According to PBEsol, orthorhombic CoFe$_2$Ni$_5$ (Cmmm, no. 65) has a lattice parameter a of 4.898 Å, a b-axis lattice constant of 7.049 Å, a unit cell dimension c of 4.902 Å, a density of 9.108 g/cm^3 and a mean NN distance of 2.445 Å.

According to r2SCAN, tetragonal Sr$_2$Zn$_3$Ga$_4$Pb (P$\bar{4}$m2, no. 115) (-0.8% uniaxial strain along [110]) has a lattice parameter a of 4.422 Å, a unit cell dimension c of 11.13 Å, a density of 6.543 g/cm^3, a mean NN distance of 2.745 Å, a minimum first-shell distance around Sr of 3.349 Å and a longest Sr bond length in the first coordination shell of 4.020 Å.

According to r2SCAN, β-tin (+6.75% shear strain between [110] and [001]) has an average DOS within approximately ±0.2 eV of the Fermi level of 0.455 states/eV per atom, an average band velocity magnitude at E$_F$ of 12.95 10⁵ m/s, a strain-induced change in total energy of 9.726 meV/atom and a τ of 1.668 GPa.

At the PET-MAD-S 1.6 (machine-learned potential) level, NbZn2Tl (P4/mmm) (remark: without LO-TO splitting) shows a maximum zone-center phonon frequency (no LO-TO splitting) of 208 1/cm.